Relaxed structures from a DFT study of interstitial O near the interface of amorphous Al2O3 on bixbyite In2O3(001)

They can include metastable forms and reference structures, such as a clean host or a free molecule. Learned potentials proposed many of the starting structures, and made any amorphous part.

A periodic cell (Al88In96O277, charge -1, net moment 1 μB), relaxed in HSE06:
461
Lattice="10.1571 10.1571 0 -10.1571 10.1571 0 0 0 26.5713" pbc="T T T"
O 1.573 11.273 0.04
O -0.6 13.349 0.007
O -3.618 3.987 0.174
O -3.716 14.136 0.159
O 1.94 14.631 0.2
O 1.987 4.574 0.338
O -6.306 9.462 0.285
O 3.869 9.464 0.369
In -7.485 7.754 0.908
In 2.662 7.769 0.974
In -2.242 2.648 1.109
In 0.074 4.922 1.077
In -2.569 7.732 1.149
In 0.193 9.808 1.098
In -2.312 12.83 1.131
In 0.1 15.083 1.053
In 0.22 19.98 1.058
In 2.695 2.759 1.183
In -4.848 5.396 1.199
In 7.595 7.738 1.167
In -4.906 10.707 1.21
In 2.716 12.952 1.218
In 5.329 5.409 1.262
In 5.295 10.71 1.251
O -0.834 1.212 2.112
O -3.875 9.079 2.125
O 6.299 9.073 2.15
O -0.867 11.378 2.114
O 1.182 16.553 2.148
O 1.156 6.412 2.169
O -5.98 14.17 2.229
O 4.193 14.18 2.247
O -6.169 6.773 2.295
O 3.986 6.771 2.338
O -8.444 9.149 2.411
O 1.702 9.146 2.442
O -1.406 4.106 2.483
O -3.397 6.307 2.512
O -1.107 8.645 2.489
O -6.512 11.476 2.526
O -1.422 14.274 2.484
O -3.385 16.476 2.532
O -1.093 18.802 2.49
O 3.663 11.487 2.554
O -3.688 11.866 2.62
O 6.506 11.864 2.629
O 1.375 3.579 2.673
O 1.37 13.768 2.669
In 2.625 5.213 3.298
In -2.361 10.27 3.322
In 7.825 10.26 3.333
In 2.644 15.386 3.307
In -4.656 7.736 3.646
In 0.48 17.898 3.638
In -0.178 2.654 3.686
In 0.466 7.744 3.665
In 5.506 7.744 3.675
In -5.26 12.82 3.747
In -0.187 12.818 3.672
In 4.914 12.819 3.758
In -2.378 5.207 4.042
In -7.502 10.296 3.978
In 2.659 10.305 3.993
In -2.367 15.366 4.058
O 1.346 1.683 4.845
O -1.065 6.788 4.808
O -6.158 8.706 4.751
O 4 8.716 4.765
O -3.381 9.172 4.849
O 1.34 11.85 4.838
O -3.727 13.823 4.823
O 6.436 13.822 4.829
O -1.053 16.95 4.809
O 3.648 4.123 4.905
O 1.724 6.338 4.888
O 6.784 9.175 4.863
O -1.424 11.418 4.869
O 8.743 11.415 4.874
O 3.652 14.283 4.911
O 1.728 16.5 4.881
O -3.848 6.424 5.227
O 6.317 6.425 5.239
O -8.91 9.096 5.206
O 1.248 9.101 5.22
O -0.96 4.022 5.257
O -6.066 11.476 5.266
O 4.093 11.482 5.284
O -0.956 14.179 5.261
In 0.154 0.482 6.224
In -2.382 2.687 6.228
In 2.684 2.694 6.223
In 0.15 5.574 6.222
In -7.489 7.767 6.21
In -2.414 7.768 6.203
In 2.666 7.765 6.215
In 7.752 7.769 6.21
In -4.934 9.954 6.197
In 5.225 9.957 6.21
In 0.145 10.648 6.221
In -2.388 12.843 6.223
In 2.681 12.856 6.225
In -4.946 15.043 6.231
In 5.213 15.047 6.234
In 0.155 15.734 6.22
O 1.267 4.042 7.208
O -6.063 6.432 7.201
O 4.094 6.43 7.199
O -0.986 9.116 7.172
O -3.824 11.509 7.178
O 6.339 11.51 7.184
O 1.267 14.203 7.212
O -0.978 19.27 7.18
O -6.519 9.197 7.541
O 3.639 9.196 7.548
O -1.04 1.719 7.641
O -3.363 4.119 7.558
O -1.429 6.36 7.554
O 1.33 6.809 7.649
O -3.754 8.747 7.618
O 6.407 8.746 7.626
O -8.442 11.434 7.588
O 1.711 11.438 7.588
O -1.044 11.882 7.641
O -3.362 14.276 7.558
O -1.425 16.515 7.559
O 1.333 16.968 7.646
O -6.134 13.815 7.671
O 4.022 13.817 7.676
In 2.682 5.241 8.432
In -2.41 10.321 8.396
In 7.752 10.319 8.402
In 2.682 15.4 8.436
In -5.299 7.793 8.748
In 0.497 2.7 8.762
In -0.211 7.787 8.755
In 4.86 7.791 8.75
In -4.581 12.863 8.773
In 0.495 12.861 8.764
In 5.572 12.861 8.773
In -0.206 17.939 8.761
In -2.393 5.249 9.089
In -7.477 10.322 9.106
In 2.678 10.326 9.105
In -2.389 15.404 9.091
O -3.745 6.83 9.836
O 6.416 6.829 9.84
O -1.042 3.669 9.864
O 1.325 8.766 9.887
O -1.433 9.218 9.925
O 8.726 9.212 9.933
O 6.793 11.447 9.935
O -3.36 11.451 9.935
O -6.138 11.894 9.931
O 4.017 11.894 9.936
O -1.036 13.829 9.878
O 1.33 18.916 9.89
O 1.708 4.13 9.979
O 3.633 6.391 9.962
O 1.709 14.29 9.987
O 3.632 16.547 9.966
O -3.791 4.073 10.301
O -0.968 6.44 10.325
O -6.069 9.16 10.314
O 4.085 9.16 10.315
O -3.785 14.231 10.303
O -0.962 16.593 10.332
O 1.256 1.365 10.355
O 1.256 11.528 10.356
In -2.375 2.72 11.275
In 2.68 2.693 11.342
In 0.137 4.888 11.296
In -4.908 5.617 11.281
In 5.253 5.62 11.282
In -7.471 7.829 11.305
In -2.431 7.806 11.273
In 2.683 7.832 11.299
In 7.731 7.795 11.282
In 0.119 10.009 11.298
In -4.959 10.703 11.321
In 5.197 10.696 11.323
In -2.367 12.884 11.282
In 2.681 12.852 11.349
In 0.147 15.048 11.312
In 0.123 20.156 11.302
O 6.295 9.147 12.22
O -3.861 9.159 12.223
O -6.025 14.214 12.164
O 4.134 14.21 12.177
O 1.235 6.442 12.342
O -0.981 1.377 12.368
O -0.976 11.545 12.379
O 1.242 16.596 12.363
O -1.407 4.13 12.628
O -3.356 6.383 12.599
O -1.06 8.787 12.625
O -3.736 11.993 12.623
O 6.419 11.974 12.626
O -3.353 16.532 12.611
O -1.052 18.93 12.637
O 1.352 3.662 12.741
O -6.122 6.888 12.686
O 4.03 6.888 12.683
O -8.47 9.202 12.658
O 1.684 9.207 12.658
O -1.391 14.291 12.655
O -6.531 11.485 12.84
O 3.616 11.483 12.849
O 1.368 13.823 12.762
In 2.728 5.286 13.381
In -2.479 10.31 13.428
In 7.681 10.294 13.42
In 2.746 15.444 13.406
In 0.399 7.769 13.787
In -5.232 12.922 13.845
In 0.407 17.917 13.814
In -0.168 2.74 13.911
In -4.629 7.758 13.928
In 5.513 7.761 13.932
In -0.156 12.907 13.932
In 4.923 12.902 13.851
In -2.283 5.322 14.146
In -2.269 15.485 14.166
In -7.59 10.239 14.276
In 2.552 10.241 14.289
O 3.809 4.259 14.805
O -1.229 6.997 14.848
O 3.883 14.455 14.83
O -3.159 8.967 14.866
O 6.987 8.966 14.864
O -1.227 17.152 14.881
O -5.968 9.088 14.973
O 4.16 9.076 14.981
O 1.06 1.424 15.072
O -3.445 3.573 15.061
O 1.064 11.596 15.099
O -3.422 13.77 15.092
O 2.136 6.301 15.247
O -1.474 11.303 15.199
O 8.675 11.295 15.188
O 5.786 11.411 15.2
O -4.336 11.452 15.18
O -0.821 4.174 15.317
O -4.025 6.155 15.253
O 6.121 6.172 15.263
O 2.154 16.458 15.262
O 1.093 8.928 15.43
O -0.781 14.334 15.37
O 1.13 19.085 15.434
Al -2.885 12.198 15.79
Al 7.243 12.163 15.775
Al -2.139 8.079 15.933
Al 7.996 8.086 15.943
Al -0.005 0.192 16.09
Al -5.36 10.348 16.056
Al -0.011 10.35 16.103
Al 4.762 10.315 16.094
Al -4.145 4.727 16.236
O -6.807 11.349 16.242
Al 3.046 4.935 16.28
O 3.33 11.337 16.285
Al -4.109 14.927 16.275
Al 3.105 15.125 16.303
O 1.585 3.879 16.403
O 1.653 14.059 16.446
Al 1.917 2.106 16.726
Al 0.027 4.767 16.725
Al 1.65 7.284 16.681
Al 1.738 17.483 16.699
Al 1.92 12.274 16.77
Al 0.101 14.945 16.758
O -1.021 9.075 16.918
O -1.007 19.227 16.895
O -5.518 14.275 17.119
O 0.085 6.5 17.199
O 4.639 14.252 17.16
O 0.188 16.673 17.225
O -3.082 7.62 17.346
O -2.701 4.86 17.371
O 7.071 7.633 17.365
O -2.664 15.067 17.407
O 0.638 1.097 17.531
O -4.487 9.981 17.512
O 7.276 12.226 17.534
O 2.83 6.115 17.637
O 5.559 9.903 17.582
O 0.635 11.245 17.551
O -2.815 12.273 17.554
O 3.043 16.388 17.606
O 1.434 8.486 18.028
O 1.471 18.714 18.026
O -0.411 3.924 18.312
Al -0.283 18.339 18.347
Al -2.179 3.456 18.424
Al -2.667 6.294 18.388
Al -0.333 8.132 18.359
Al -2.118 13.669 18.435
O -0.346 14.133 18.382
Al -2.553 16.514 18.409
O 2.449 2.805 18.452
Al -4.263 8.419 18.48
O 2.426 12.974 18.528
Al 5.846 8.313 18.583
Al -5.985 13.368 18.556
Al 4.148 13.4 18.616
Al -3.615 11.03 18.713
Al 6.48 10.992 18.71
O -5.957 8.22 18.924
O 4.133 7.985 18.955
O -4.18 6.512 19.232
Al -6.352 6.428 19.314
Al 2.595 8.709 19.337
Al -9.403 10.888 19.286
Al 0.755 10.857 19.292
Al 1.088 3.6 19.35
Al 3.326 6.205 19.4
O 6.226 6.62 19.407
O -1.366 6.956 19.437
Al -7.55 8.774 19.361
O -5.141 11.979 19.352
O 4.986 11.986 19.382
O -1.242 17.15 19.447
Al 1.111 13.745 19.494
O -3.309 9.432 19.566
O 6.793 9.435 19.606
O -0.424 9.529 19.62
O -0.453 19.74 19.571
O -3.262 3.946 19.704
O 4.293 4.57 19.659
O -3.203 14.094 19.728
O 4.199 14.757 19.724
O 2.457 10.409 19.759
O -7.692 10.479 19.764
O -2.437 11.621 20.032
O 7.683 11.648 19.985
O 2.246 17.391 20.122
O 0.302 2.217 20.189
O 1.867 4.916 20.213
O 0.291 12.327 20.213
O 2.115 7.339 20.31
Al -4.238 5.318 20.625
Al -4.208 15.493 20.593
Al -1.924 9.867 20.667
Al 8.22 9.893 20.653
O 1.822 14.877 20.654
Al -6.175 11.191 20.786
Al 3.941 11.165 20.782
Al 6.494 12.745 20.912
Al -3.608 12.753 20.933
O 4.297 6.27 21.203
O -5.725 6.382 21.195
Al -1.631 16.997 21.248
Al -1.59 6.815 21.259
Al 3.726 4.243 21.421
O 3.092 12.581 21.517
O -7.034 12.659 21.52
Al 3.631 14.367 21.505
Al 1.573 16.485 21.457
Al -0.844 2.309 21.634
Al 1.669 6.176 21.637
O -2.86 5.722 21.699
O -6.3 9.504 21.739
O -4.573 11.423 21.722
O 5.554 11.393 21.734
Al -0.814 12.442 21.657
O -2.863 15.877 21.743
O -2.268 8.399 21.801
O 7.874 8.413 21.806
O 3.765 9.493 21.778
O -4.673 14.121 21.788
O 5.448 14.109 21.787
O -0.101 6.166 22.004
O -0.991 10.707 22.047
O 9.124 10.745 22.017
O -0.133 16.33 21.968
O -2.382 2.992 22.083
O -8.88 9.341 22.054
O -2.329 13.162 22.103
Al 3.992 7.715 22.191
Al -6.114 7.751 22.225
O 0.17 3.488 22.498
O 0.242 13.547 22.594
O 2.52 4.723 22.655
O 2.423 17.393 22.778
Al 1.851 2.954 22.864
O 2.4 7.377 22.863
O 1.493 11.075 22.94
Al 1.92 12.942 22.935
Al -7.423 10.101 23.047
Al -3.234 4.235 23.091
Al -3.207 14.414 23.084
O 2.84 14.572 23.098
Al 2.943 10.121 23.21
O -8.705 11.369 23.152
Al -10.074 10.105 23.28
Al -0.197 5.009 23.42
Al -3.211 8.304 23.358
Al 6.923 8.312 23.355
Al 0.004 10.221 23.424
Al -0.182 15.14 23.377
O -4.919 7.741 23.541
O 5.21 7.719 23.496
Al -4.495 11.319 23.474
Al 5.719 11.352 23.481
O 0.118 8.571 23.981
O -3.28 10.022 23.993
O 6.865 10.024 23.993
O -6.135 11.02 24.025
O 0.062 18.624 24.032
O 4.098 11.077 24.125
O -1.714 14.881 24.148
O -1.729 4.695 24.159
O -4.044 5.386 24.178
O -4.021 12.865 24.151
O 6.16 12.893 24.17
O -4.037 15.527 24.192
O -2.19 7.381 24.433
Al 1.755 7.714 24.546
O 0.929 15.956 24.509
O -2.262 17.571 24.485
Al 1.736 17.779 24.485
O 1.617 3.304 24.639
O 0.843 5.942 24.584
O -7.705 9.286 24.566
O -0.664 0.979 24.739
O 2.507 9.346 24.68
O 1.702 13.126 24.707
O -0.674 11.18 24.809
Al 4.829 6.349 24.903
Al -5.308 6.377 24.919
Al 2.42 14.895 25.039
Al 2.32 4.936 25.227
O 4.102 4.598 25.324
Al -2.664 5.812 25.257
Al -2.67 15.98 25.255
Al -0.692 7.757 25.416
Al -2.247 10.483 25.388
Al 7.94 10.493 25.358
O 3.154 16.97 25.405
Al 0.471 2.204 25.474
O 3.127 6.806 25.457
Al -0.736 17.942 25.457
Al -6.955 10.572 25.633
Al 0.453 12.348 25.645
Al -4.9 13.424 25.565
Al 5.332 13.4 25.635
O 4.208 14.772 25.569
Al 3.222 10.624 25.771
O -4.094 6.735 26.298
O 6.009 6.708 26.311
O -1.553 9.125 26.327
O 0.883 8.084 26.361
O 8.59 9.15 26.361
O -5.946 12.143 26.384
O 4.236 12.136 26.448
O 0.864 18.216 26.383
O -0.523 3.166 26.548
O -1.357 6.329 26.548
O -8.555 11.313 26.464
O -3.216 11.299 26.54
O 6.949 11.32 26.507
O -1.374 16.488 26.55

A periodic cell (Al88In96O277, charge -2), relaxed in HSE06:
461
Lattice="10.1571 10.1571 0 -10.1571 10.1571 0 0 0 26.5713" pbc="T T T"
O 6.94 11.301 0.013
O -1.344 16.44 0.011
O -1.326 6.433 0.054
O -3.534 14.288 0.059
O -3.722 4.033 0.206
O -6.339 9.561 0.235
O 1.967 14.668 0.283
O 3.865 9.563 0.376
O 2.032 4.821 0.471
In -2.227 2.697 1.044
In -7.466 7.856 0.975
In 2.658 7.873 1.024
In 0.185 20.071 0.952
In 2.695 2.872 1.148
In 0.065 4.988 1.107
In 0.221 9.924 1.099
In -2.25 12.9 1.107
In 0.104 15.142 1.125
In 5.251 5.455 1.173
In 7.572 7.713 1.207
In -2.52 7.852 1.167
In -4.897 10.785 1.158
In -4.761 5.491 1.32
In 5.3 10.763 1.285
In 2.726 12.975 1.275
O -0.854 1.256 2.072
O -3.88 9.161 2.107
O -0.834 11.47 2.109
O 1.101 6.507 2.228
O 6.275 9.095 2.176
O -5.963 14.214 2.218
O 1.224 16.621 2.162
O -6.129 6.85 2.349
O 3.956 6.825 2.328
O 4.205 14.256 2.263
O -8.478 9.24 2.367
O -1.437 4.135 2.468
O -1.101 8.762 2.52
O 1.704 9.254 2.466
O -6.494 11.535 2.495
O -1.403 14.319 2.502
O -3.444 16.461 2.529
O -1.104 18.843 2.49
O -3.325 6.415 2.551
O 3.667 11.54 2.578
O -3.669 11.946 2.578
O 1.36 3.636 2.669
O 6.507 11.91 2.655
O 1.382 13.826 2.708
In 2.602 5.273 3.284
In 7.817 10.288 3.32
In -2.373 10.355 3.318
In 2.668 15.443 3.335
In 0.463 17.962 3.628
In -0.188 2.677 3.66
In -4.629 7.817 3.673
In 0.447 7.824 3.7
In 5.496 7.763 3.681
In -5.262 12.863 3.728
In -0.176 12.867 3.704
In 4.932 12.864 3.776
In -7.5 10.352 3.943
In 2.671 10.347 4.03
In -2.357 5.245 4.061
In -2.394 15.39 4.061
O -6.166 8.76 4.745
O 1.342 1.716 4.823
O -3.708 3.712 4.836
O -1.064 6.829 4.828
O 3.996 8.739 4.773
O -3.733 13.839 4.826
O -1.06 16.971 4.788
O 3.636 4.16 4.888
O 1.724 6.373 4.905
O -3.379 9.226 4.852
O 6.785 9.198 4.869
O 8.747 11.444 4.857
O -1.422 11.456 4.869
O 1.342 11.881 4.852
O 3.664 14.312 4.924
O 1.722 16.542 4.882
O -0.949 4.049 5.247
O 6.306 6.447 5.243
O -3.845 6.463 5.238
O -8.905 9.133 5.18
O 1.253 9.134 5.245
O -6.066 11.515 5.25
O 4.103 11.509 5.295
O -0.971 14.207 5.271
In 0.155 0.506 6.211
In -2.374 2.707 6.225
In 2.675 2.72 6.208
In 0.157 5.595 6.227
In -7.494 7.801 6.205
In -2.416 7.794 6.216
In 2.669 7.778 6.23
In 7.753 7.789 6.205
In -4.949 9.989 6.202
In 5.233 9.971 6.216
In 0.14 10.669 6.232
In -2.397 12.864 6.233
In 2.689 12.878 6.237
In -4.959 15.058 6.229
In 5.225 15.077 6.249
In 0.15 15.761 6.212
O 1.26 4.051 7.208
O 4.091 6.439 7.206
O -6.069 6.453 7.191
O -0.986 9.127 7.179
O -3.827 11.522 7.182
O 6.349 11.526 7.172
O 1.263 14.217 7.194
O -0.972 19.286 7.163
O -6.518 9.212 7.533
O 3.644 9.205 7.549
O -1.433 16.526 7.541
O -1.037 1.733 7.632
O -3.357 4.128 7.558
O -1.432 6.367 7.561
O -3.76 8.761 7.617
O 6.408 8.758 7.629
O -8.44 11.444 7.575
O 1.715 11.445 7.586
O -1.051 11.884 7.636
O -3.378 14.286 7.551
O 1.332 16.982 7.636
O 1.33 6.816 7.66
O -6.143 13.822 7.661
O 4.03 13.834 7.678
In 2.675 5.24 8.439
In -2.411 10.32 8.405
In 7.76 10.326 8.4
In 2.674 15.406 8.426
In -5.292 7.79 8.746
In 0.503 2.697 8.769
In -0.219 7.778 8.769
In 4.864 7.792 8.757
In -4.601 12.859 8.772
In 0.496 12.858 8.755
In 5.572 12.858 8.773
In -0.212 17.946 8.754
In -2.381 5.239 9.098
In -7.483 10.32 9.102
In 2.669 10.311 9.108
In -2.399 15.404 9.081
O -3.742 6.815 9.839
O 6.41 6.818 9.83
O -1.058 13.808 9.84
O -1.037 3.662 9.871
O 1.324 8.744 9.887
O -1.445 9.195 9.932
O 8.728 9.205 9.918
O -3.376 11.433 9.932
O 6.781 11.438 9.923
O -6.142 11.878 9.922
O 4.013 11.872 9.914
O 3.645 16.528 9.948
O 1.333 18.912 9.868
O 1.712 4.116 9.981
O 3.631 6.378 9.962
O 1.705 14.268 9.957
O -3.783 4.059 10.296
O -0.963 6.42 10.341
O -6.067 9.139 10.297
O 4.079 9.142 10.318
O 1.239 11.502 10.344
O -3.802 14.215 10.287
O -0.974 16.58 10.301
O 1.26 1.35 10.354
In -2.377 2.701 11.275
In 0.142 4.862 11.321
In -4.901 5.591 11.286
In 5.242 5.597 11.278
In -7.468 7.791 11.277
In -2.438 7.764 11.294
In 2.681 7.805 11.309
In 7.738 7.79 11.271
In 0.114 9.973 11.301
In -4.965 10.668 11.326
In 5.194 10.679 11.323
In 2.677 12.814 11.328
In -2.393 12.855 11.268
In 0.122 15.016 11.271
In 0.136 20.136 11.318
In -7.475 12.826 11.353
O 4.124 14.176 12.137
O -3.875 9.111 12.229
O 6.306 9.136 12.214
O -6.018 14.179 12.171
O -1.018 1.352 12.303
O 1.237 16.548 12.275
O 1.24 6.412 12.361
O -1.002 11.493 12.359
O -3.354 6.329 12.627
O -1.068 8.745 12.634
O -8.45 9.11 12.635
O 1.673 9.171 12.646
O -3.734 11.94 12.636
O 6.403 11.97 12.617
O -1.428 14.263 12.583
O -3.358 16.517 12.575
O -1.034 18.903 12.622
O 1.362 3.644 12.744
O -1.396 4.094 12.657
O -6.121 6.845 12.679
O 4.031 6.857 12.682
O 1.336 13.767 12.706
O -6.515 11.427 12.811
O 3.614 11.438 12.825
In 2.716 15.39 13.333
In 2.747 5.25 13.405
In -2.5 10.242 13.441
In 7.694 10.283 13.422
In 0.378 7.718 13.797
In 0.429 17.841 13.786
In -0.161 2.678 13.912
In 5.546 7.727 13.922
In -5.247 12.846 13.859
In -0.174 12.828 13.859
In 4.917 12.862 13.851
In -4.639 7.688 13.958
In -2.304 15.444 14.117
In -2.268 5.252 14.195
In -7.578 10.148 14.253
In 2.567 10.171 14.277
O 0.944 1.127 14.716
O 3.838 4.207 14.822
O 3.793 14.347 14.773
O -1.263 17.134 14.794
O -1.233 6.934 14.873
O -3.167 8.89 14.888
O 7.011 8.946 14.869
O -5.987 9.017 14.993
O 4.196 9.016 14.958
O 1.031 11.516 15.046
O -3.451 3.574 15.111
O -3.468 13.673 15.077
O 2.018 16.344 15.146
O 6.093 6.093 15.202
O -1.513 11.219 15.205
O -4.396 11.34 15.209
O 8.624 11.29 15.159
O 5.788 11.403 15.198
O -0.86 14.244 15.221
O -4.016 6.112 15.31
O 2.159 6.206 15.274
O -0.776 4.088 15.381
O 1.089 8.873 15.406
O 1.123 18.909 15.495
Al -2.943 12.102 15.777
Al 7.24 12.161 15.799
Al 8.069 8.082 15.93
Al 0.015 0.201 16.037
Al -2.169 7.989 15.968
Al -5.427 10.261 16.126
Al -0.031 10.269 16.073
Al 4.805 10.256 16.066
O 3.325 11.233 16.193
Al -4.154 14.863 16.227
Al 2.994 15.031 16.191
Al -4.086 4.712 16.346
Al 3.066 4.849 16.309
O -6.867 11.283 16.283
O 1.568 13.937 16.372
O 1.65 3.765 16.503
Al -0.001 14.827 16.606
Al 1.515 17.388 16.634
Al 1.684 7.169 16.714
Al 1.915 12.164 16.673
Al 0.073 4.614 16.831
O -1.015 8.988 16.918
O -0.989 19.245 16.944
Al 1.976 2.033 17.029
O -5.517 14.194 17.14
O 0.008 16.505 17.076
O 0.138 6.378 17.23
O 4.613 14.262 17.16
O 7.099 7.617 17.306
O 0.571 1.135 17.373
O -3.074 7.522 17.406
O -2.727 15.029 17.356
O -2.643 4.789 17.485
O 0.649 11.156 17.51
O -2.934 12.177 17.543
O 2.803 16.256 17.464
O 2.922 6.083 17.649
O -4.626 9.857 17.625
O 5.613 9.901 17.568
O 7.252 12.235 17.555
O 1.479 8.444 18
O -0.497 13.919 18.136
O 1.437 18.465 18.18
Al -2.448 16.503 18.318
Al -0.273 8.12 18.365
O 2.435 12.853 18.403
Al -2.243 13.605 18.354
O -0.336 3.807 18.476
Al -2.51 6.249 18.467
Al -0.313 18.587 18.502
O 2.515 2.752 18.639
Al -2.102 3.325 18.575
Al -4.271 8.242 18.61
Al 5.943 8.32 18.559
Al -5.937 13.374 18.631
Al 4.12 13.366 18.602
Al -3.677 10.952 18.738
Al 6.493 11.008 18.718
O -5.996 7.829 18.88
O 4.209 8.032 18.907
Al 0.99 13.657 19.113
Al 3.226 16.275 19.172
O 6.314 6.602 19.344
Al 2.646 8.714 19.299
Al 0.797 10.83 19.266
Al 3.527 6.301 19.374
Al -7.46 8.66 19.394
O 4.965 11.959 19.353
O -1.217 17.225 19.429
O -3.833 6.605 19.531
O -1.189 6.952 19.463
O -5.108 11.99 19.454
Al 1.123 3.454 19.58
O -3.309 9.402 19.591
O -0.396 9.526 19.604
O 6.87 9.461 19.606
O 4.331 4.62 19.675
O -3.219 14.071 19.708
O 4.103 14.746 19.727
O 1.522 15.164 19.741
O -3.129 3.981 19.844
O 2.477 10.394 19.783
O -7.578 10.361 19.86
O -0.365 19.739 19.876
O -2.424 11.612 20.04
O 7.728 11.699 19.955
O 0.318 12.34 20.117
O 2.206 7.298 20.242
O 1.942 4.797 20.409
O 2.399 17.364 20.466
O 0.459 2.17 20.624
Al -9.236 10.607 20.613
Al -4.178 15.521 20.577
Al -1.898 9.872 20.651
Al -3.982 5.388 20.793
Al 8.219 9.969 20.782
Al 4.071 11.221 20.806
Al -6.16 11.13 20.92
Al -3.664 12.745 20.919
O 4.436 6.426 21.141
Al 6.759 12.772 21.052
Al 1.471 16.063 21.244
Al -1.624 17.032 21.223
Al -1.482 6.897 21.262
Al 3.693 4.23 21.412
Al -0.898 12.462 21.498
Al 3.956 14.475 21.548
O -5.515 6.104 21.555
Al 1.762 6.222 21.638
O 3.268 12.681 21.598
O -6.076 9.371 21.667
O -7.053 12.648 21.718
O -2.828 15.876 21.731
O -2.225 8.439 21.808
O 7.851 8.418 21.83
O 3.866 9.602 21.8
O -4.565 11.426 21.781
O 5.72 11.422 21.759
O -4.685 14.153 21.768
O -2.608 5.713 21.877
O 5.669 14.072 21.876
O -0.126 16.312 21.939
O -0.939 10.746 21.995
O 0.021 6.455 22.06
O -2.38 13.15 22.086
Al -0.527 2.352 22.201
Al -5.943 7.644 22.207
Al 4.081 7.801 22.19
O -8.685 10.005 22.167
O 9.171 10.725 22.173
O -2.175 2.96 22.291
O 2.406 14.92 22.309
O 0.158 13.607 22.417
O 0.298 3.945 22.543
Al 1.841 13.081 22.708
O 2.735 4.89 22.77
O 2.466 7.504 22.814
O 1.54 11.217 22.913
Al 1.887 3.242 23.037
Al -3.205 14.44 23.04
Al -7.228 9.625 23.095
Al -3.061 4.243 23.236
O -7.409 7.788 23.16
Al 3.006 10.278 23.19
Al -3.1 8.35 23.39
Al 6.985 8.3 23.399
Al 0.049 10.344 23.392
Al -0.177 15.163 23.373
O 0.749 1.831 23.533
Al -0.208 5.34 23.473
O 5.263 7.75 23.526
Al -4.474 11.288 23.517
Al 5.82 11.383 23.523
O -4.774 7.754 23.594
Al -9.894 10.169 23.562
O 0.184 8.721 24.006
O -3.183 10.064 24.009
O -6.08 10.754 24.03
O 0.022 18.58 24.009
O 6.89 10.007 24.06
O 4.175 11.188 24.133
O -4.078 12.869 24.141
O -1.697 14.839 24.146
O 6.259 12.916 24.246
O -4.06 15.482 24.216
O -1.623 4.774 24.308
O -3.953 5.394 24.276
O -2.072 7.428 24.464
Al 1.826 7.858 24.481
O 1.678 13.431 24.501
O 0.96 16.058 24.493
O -2.26 17.453 24.486
O 2.573 9.473 24.645
Al 1.697 17.942 24.637
O 0.821 6.205 24.686
O -8.152 9.707 24.654
O 1.839 3.527 24.811
O -0.618 11.318 24.77
Al -5.271 6.443 24.913
Al 4.904 6.46 24.905
O -0.643 0.825 25.147
O 4.092 14.817 25.165
Al 2.331 15.094 25.213
Al -2.608 5.911 25.329
Al -2.671 15.849 25.342
Al 0.509 2.302 25.376
Al 2.413 5.148 25.368
O 3.173 6.913 25.389
Al -0.567 7.814 25.437
Al -2.159 10.572 25.382
Al -0.777 17.881 25.446
Al 7.902 10.407 25.478
Al 0.528 12.515 25.544
Al -7.005 10.734 25.643
Al -4.821 13.546 25.557
Al 5.272 13.522 25.571
O 3.163 17.067 25.575
O 4.212 4.771 25.655
Al 3.275 10.733 25.758
O -4.083 6.781 26.336
O 6.045 6.793 26.322
O -1.479 9.213 26.326
O -5.896 12.244 26.329
O 0.953 8.255 26.414
O 8.499 9.014 26.401
O 4.237 12.258 26.448
O 0.846 18.241 26.379
O -0.494 3.273 26.503
O -3.158 11.377 26.523
O 1.639 11.442 26.512
O -8.507 11.522 26.524
O -0.52 13.435 26.567
